Calculated properties

r2SCANh run on ordered Hg₀.₅Cd₀.₅As₂ (space group No. 22) finished: net spin moment = 0.00 μB/atom
HSE06+D3 run on AgScP2S6 (space group P-31c) finished: net spin moment = 0.00 μB/atom
r²SCAN run on VGe (space group P213) finished: net spin moment = 0.00 μB/atom
r2SCAN+rVV10 run on Br3 Cl4 Li1 Nb3 Sb1 (space group No. 156) finished: net spin moment = 0.00 μB/atom
r2SCAN+rVV10 run on Bi12 O26 S1 Te6 Y2 (space group No. 42) finished: net spin moment = 0.00 μB/atom
r²SCAN run on Be1 N2 Si1 (space group No. 115) finished: net spin moment = 0.00 μB/atom
r2SCAN+U run on Np1 O4 Rb2 (space group No. 139) finished: net spin moment = 0.00 μB/atom
r²SCAN run on As1 O13 Pb4 Sb1 Sn2 (space group No. 5) finished: net spin moment = 0.00 μB/atom
r²SCAN run on Be2 Ge1 P4 Sn1 (space group No. 82) finished: net spin moment = 0.00 μB/atom
r²SCAN run on Li1 Sb1 Sn1 (space group No. 129) finished: net spin moment = 0.00 μB/atom
r²SCAN run on Fe1 Ir2 Sn1 (space group No. 123) finished: net spin moment = 0.00 μB/atom
r²SCAN run on As2 Bi1 Cd2 La1 Li2 Sb1 Sc1 (space group No. 156) finished: net spin moment = 0.00 μB/atom
r²SCAN run on Ga4 Hg2 Mn1 Sn2 (space group No. 10) finished: net spin moment = 0.00 μB/atom
r²SCAN run on Al8 Fe17 Ta7 (space group No. 225) finished: net spin moment = 0.09 μB/atom
r2SCAN+rVV10 run on Bi3 Pd1 (space group No. 62) finished: net spin moment = 0.00 μB/atom
r²SCAN run on Cu16 Li6 Si7 (space group No. 225) finished: net spin moment = 0.00 μB/atom
r²SCAN run on O9 Ta2 Ti2 (space group No. 65) finished: net spin moment = 0.00 μB/atom
r²SCAN run on O1 Sc3 (space group No. 182) (remark: the magnetic order is undecided) finished: net spin moment = 0.00 μB/atom
r²SCAN run on KCaMoReO8 (space group P2/c) finished: net spin moment = 0.00 μB/atom
r²SCAN run on Cr3CN2 (space group P-62m) finished: net spin moment = 0.21 μB/atom
GGA-PBEsol run on Pd2Cu2H3 (space group Cmmm) finished: net spin moment = 0.00 μB/atom
r2SCAN+rVV10 run on Ga1 Hg1 Li1 Te3 (space group No. 20) finished: net spin moment = 0.00 μB/atom
r2SCAN+rVV10 run on In7AlAs8 (space group F-43m) finished: net spin moment = 0.00 μB/atom
r2SCAN+rVV10 run on F9 Mg1 Sb1 Si1 (space group No. 161) finished: net spin moment = 0.00 μB/atom